Computed values

Rb2Ga2Br5Cl (P1) by LDA (remark: doubtful: it includes the strain energy of another functional's geometry) => ΔH_mix relative to RbGaCl3 (C2/m) and RbGaBr3 (C2/m) 0.207 meV per atom